{"compound": "F_i in a-In-Ga-Zn-O (In:Ga:Zn = 1:1:2)", "method": "HSE06", "remark": "a learned potential made the glass; not checked against measurements; a lower hop is often missed; one hop doesn't show how mobile it is", "σ(Ea) over sites, lowest single hop of F, q = -1 [eV]": 0.34}
{"compound": "zircon-type hafnium orthosilicate", "system": "P–vacancy complex (P_Si–V_Si), defect charge -3, C1 point symmetry", "method": "HSE06 at r2SCAN's lattice", "remark": "the structure may be metastable in r2SCAN", "average P–O bond length over 4 bonds to the defect P [angstrom]": 1.532}
{"compound": "amorphous In-Ga oxide (In:Ga = 1:2)", "system": "O atom (bonded to 3 Ga; 3.56 Å from the defect) at interstitial H (charge -1; as H on metal; nearest metals In at 1.9 Å, In at 2.0 Å, Ga at 3.2 Å, Ga at 3.2 Å and In at 3.5 Å)", "method": "r2SCAN", "remark": "such values missed their lab check; a learned potential made the glass; usually not the lowest form at this charge; includes a lasting rearrangement of the glass", "¹⁷O quadrupolar coupling constant C_Q [MHz]": 4.95, "EFG tensor asymmetry": 0.89}
{"compound": "Si(100)-(2×1) with one OH and one H coadsorbed on each dimer in a non-alternating arrangement along the row", "system": "Cl atom (in Cl3Sn; bonded to Sn; accepting an H bond from O; one of 3 alike) of reacted SnCl4 (split into Cl3Sn (on Si) and Cl (on Si)), at a coverage of 0.85/nm²", "method": "r2SCAN+rVV10", "remark": "the surface is metastable, as it has a lower form; other products may be lower", "chlorine–tin bond length [angstrom]": 2.35, "H···acceptor distance of the hydrogen bond accepted from O [angstrom]": 2.43, "perpendicular height above the outermost heavy atom of the adsorbate-free substrate [angstrom]": 1.7}